DFT results

barium titanium ruthenium oxide Ba10TiRu4O20 (Fmm2, #42) by r2SCAN => mean Bader charge on barium atoms 1.55 e, mean Bader charge on titanium atoms 2.30 e, mean Bader charge on ruthenium atoms 1.78 e, mean Bader charge on oxygen atoms -1.25 e
rubidium gold selenide RbAu3Se2 (P-3m1, #164) by r²SCAN+rVV10 => mean Bader charge on rubidium atoms 0.84 e, mean Bader charge on gold atoms -0.07 e, mean Bader charge on selenium atoms -0.32 e